DFT results

At the transition-state theory on RPBE//r²SCAN+rVV10 level, the reaction Si2H6(g) + H* → SiH3* + SiH4(g) (exchange with a surface group; the molecule's Si atom gives one of its own H atoms to the leaving group, and takes the surface's) at a surface Ge atom on H-terminated Ge(111) (periodic surface cell, 1.25 nm²) (remark: not checked against measurements; a higher saddle may lie on the way) shows a log10 of the gas-surface reaction rate in s⁻¹ per free site at a reactant gas pressure of 1 Torr and 300 °C of -15.1, a log10 of the gas-surface reaction rate in s⁻¹ per free site at a reactant gas pressure of 1 Torr and 400 °C of -12.4 and a log10 of the gas-surface reaction rate in s⁻¹ per free site at a reactant gas pressure of 1 Torr and 500 °C of -10.4.
According to binary-encounter-Bethe (BEB) theory on Hartree-Fock orbitals with an ωB97M-V threshold, gaseous SiHBr2I (name: dibromoiodosilane) (remark: not checked against measurements) has a total EI cross section (70 eV) of 15.6 Å², a total EI cross section (100 eV) of 14.5 Å², a total EI cross section (200 eV) of 10.7 Å², a total EI cross section (500 eV) of 5.92 Å² and a total EI cross section (1000 eV) of 3.50 Å².
According to RPBE//rev-vdW-DF2, the conversion of adsorbed CH2 and adsorbed oxygen into adsorbed CH and adsorbed OH on Ru(0001) has an activation energy relative to the separately adsorbed reactants of 1.29 eV.
At the r²SCAN+rVV10 level, a C atom (in C4H10AlO4; bonded to 3 H and O) of the adsorbed product of the step O-AlMe(OiPr)* + O3 → O-Al(OiPr)(OOOMe)* (earlier: AlMe2(OiPr) monomer binds at O-H and loses Me as CH4) on α-cristobalite SiO2(101) slab with single (Q3) silanols at a coverage of 4.9 nm⁻² (areal coverage of 0.61 per square nanometer) (remark: the product may have lower forms) shows a bond distance R(C–H) of 1.09 Å, a bond distance R(C–O) of 1.42 Å and a perpendicular height above the outermost heavy atom of the adsorbate-free substrate of 2.9 Å.
At the optB88-vdW//rev-vdW-DF2 level, the reaction Ni(CH2CHCH2)(Cp)* → Ni(Cp)* + CH2CHCH2* on Ni(111) (remark: the same calculation in rev-vdW-DF2 missed its lab check; the path may rise further; only an estimate, as no saddle converged) shows a reaction barrier measured from the adsorbed reactant of 0.64 eV and a transition-state energy referenced to the vapour-phase reactant of -0.39 eV.
According to harmonic transition-state theory on r²SCAN+rVV10//rev-vdW-DF2, the reaction CuCl* + SiH3* → Cu* + SiH3Cl* on Cu(111) (remark: the same calculation in rev-vdW-DF2 missed its lab check on barriers; the saddle is only one stage's, and another may be higher; DFT didn't follow the whole path) has a log10 of the forward rate coefficient in s⁻¹ per surface site at 200 °C, for unit coverages of the reactants of 4.7, a log10 of the forward rate coefficient in s⁻¹ per surface site at 300 °C, for unit coverages of the reactants of 5.9, a log10 of the forward rate coefficient in s⁻¹ per surface site at 400 °C, for unit coverages of the reactants of 6.8 and a log10 of the reverse rate constant in s⁻¹ at 300 °C, per site at unit coverages of 12.1.
At the HSE06 ΔSCF on r²SCAN+rVV10 geometries level, an In atom (bonded to 2 Si of the surface) of reacted InCl3 (split into In (on Si) and 3 × Cl (on Si)) on bare Si(100) in the p(2×2) buckled-dimer reconstruction (areal coverage of 0.85 per square nanometer) (remark: not checked against measurements; other products may be lower; less sure, as electrons probably drifted into a level that the hole pulls down) shows an In 3d5/2 BE shift from In with 3 bonded Cl neighbors in InCl3 vapor of -3.40 eV.
At the r2SCAN level, NiAl(211) in Pm-3m, cubic (16.3 Å thick slab, relaxed (1×1) surface cell, cleaved between planes 1.17 Å apart, both surfaces terminated by Ni and Al, Ni atom 0.14 Å below the topmost atom) shows an outward displacement from the ideal bulk position of -0.19 Å, a magnitude of the lateral shift from the unrelaxed bulk position of 0.13 Å, a Bader charge of -1.70 e and a shortest Ni-Al interatomic distance of 2.315 Å.
According to ωB97M-V//ωB97X-D3(BJ), gaseous GeH2(NMe2) (name: (dimethylamido)dihydridogermanium) has a Ge 4p contribution to the orbital occupied by the extra electron at the optimized anion geometry of 64 %, a Ge 4s contribution to the orbital occupied by the extra electron at the optimized anion geometry of 19 %, a H 1s contribution to the orbital occupied by the extra electron at the optimized anion geometry of 12 % and an RMS radius of the excess-electron orbital in the relaxed anion of 1.8 Å.
According to HSE06, Cu_Si in 4H-SiC in P6_3mc, hexagonal (Wyckoff position 2b, coordinated by 4 C at an average distance of 1.89 Å, chemical potentials referenced to the elemental phases (Δμi = 0)) (remark: not checked against measurements) has a formation energy E_f of the defect with charge -3 for a Fermi level at the top of the valence band of 11.63 eV.
According to r²SCAN with HSE06 band edges, B_Ga in zinc-blende GaP (under the most favourable growth conditions for the dopant, Δμ_B = -0.26 eV and Δμ_Ga = -0.35 eV relative to the elemental phases) (remark: not converged with the cell's size; not checked against measurements) has a formation energy E_f of the defect with charge -1 for a Fermi level at the top of the valence band of 3.66 eV.
At the ωB97M-V/SMD//B3LYP-D4 level, the second transition state in the aqueous cleavage of the Si-N bond of Si(NH2)2(OH)-NHSiH3 (a cluster model of silicon nitride) by water (helped by H2PO4⁻) (3 further explicit waters, etchant at 1 mol/L, associative path; at this point: 2 H transfers) shows a Wiberg index of the scissile Si–N bond to the leaving group of 0.78, an IAO net charge q(Si) of the central atom of 1.78 e and an IAO charge on the leaving N of -1.18 e.
According to r²SCAN ΔSCF on r²SCAN+rVV10 geometries, a surface O atom (bonded to H and 2 Hf; donating an H bond to S; 0.1 Å above the adsorbate-free surface's top heavy atom) beside reacted H2S (split into SH (on Hf) and H (on O)) on clean (001) face of HfO2 in the monoclinic phase (areal coverage of 0.95 per square nanometer) (remark: its lab check passed, but had no case like this; the surface is metastable, as it has a lower form; other products may be lower) has an O 1s binding energy (referenced to the vacuum level of the adsorbate-free surface, calibrated to one measured line) of 537.40 eV, an O 1s binding energy shift relative to the substrate peak of 1.36 eV, an O 1s core-level shift excluding final-state screening, relative to the same line of the substrate of 0.42 eV and a screening component of the substrate-referenced oxygen 1s binding-energy shift of 0.94 eV.
At the optB88-vdW//rev-vdW-DF2 level, the reaction RhCp(CO)2(g) + SiHCl3(g) + 3/2 H2(g) → RhSi(s) + CpH(g) + 2 CO(g) + 3 HCl(g) (remark: this method missed its lab check, putting depositions too far uphill) shows an electronic energy of reaction of 2.14 eV, a reaction Gibbs energy at 200 °C with all gaseous species at partial pressures of 1 bar of 0.38 eV, a reaction Gibbs energy at 300 °C with all gaseous species at partial pressures of 1 bar of 0.03 eV and a reaction Gibbs energy at 400 °C with all gaseous species at partial pressures of 1 bar of -0.31 eV.
According to a collision-limit estimate on r²SCAN-D4//PBE0-D3(BJ), the gas-phase reaction [LiH]2 → 2 LiH (remark: not checked against measurements) has a maximum possible log10 k∞ at 200 °C, k∞ in s⁻¹ of -4.9, a maximum possible log10 k∞ at 300 °C, k∞ in s⁻¹ of -1.2 and a maximum possible log10 k∞ at 400 °C, k∞ in s⁻¹ of 1.4.
At the rev-vdW-DF2 level, the reaction Rh(acac)(CO)2(g) + 1/2 BH3(g) → Rh(s) + 1/2 BH2OC(CH3)(CHC(CH3)(O))(g) + 2 CHCOH(g) + 1/2 CO2(g) (acac: acetylacetonate) (remark: this method missed its lab check, putting depositions too far uphill) shows an electronic energy of reaction of 4.04 eV, a reaction Gibbs energy at 200 °C with all gaseous species at partial pressures of 1 bar of 2.77 eV, a reaction Gibbs energy at 300 °C with all gaseous species at partial pressures of 1 bar of 2.53 eV and a reaction Gibbs energy at 400 °C with all gaseous species at partial pressures of 1 bar of 2.29 eV.